| compound | symmetry | system | functional | minimum He-Ir distance [angstrom] | d(He–V_Ir) with the vacancy at the nearest ideal Ir site [angstrom] |
|---|---|---|---|---|---|
| Ir | Fm-3m | bound vacancy–helium pair, He coordinated by 12 Ir | r²SCAN | 2.71 | 0.00 |